formula	case	theory	remark	result
amorphous Si28B24N54C8H10 cell representing SiBCN with 8 at.% H	reaction B-N + CH3OH → B-OCH3 + H-N of one molecule with one B-N bond, at one representative 1.43 Å bond, attacked B coordinated to 2 N and 1 C, leaving N coordinated to 2 B and 1 Si at 107° and 120° to that bond	r2SCAN+rVV10	not checked against measurements; the glass is a bond-switching model; this glass's gap and easiest reactions may be those of defects	reactant complex energy with respect to the isolated molecule and the empty glass -0.95 eV
additional N atom in a-Mo2C	single cell, lowest-energy configuration, local environment Mo (2.11, 2.12, 2.16, 2.20, 2.26, 2.35 Å)	DFT-r2SCAN	a most stable site has a host atom moved to another place, and a lower one may have been missed; a learned potential made the glass	Bader effective charge of N -1.41 e; approximate volume change per added N atom 2.1 Å^3; maximum host-atom displacement (C atom) 2.42 Å